Simulation summary

According to r²SCAN, Ag2MgSiS4 in #121 has an ion-clamped dielectric constant of 5.31.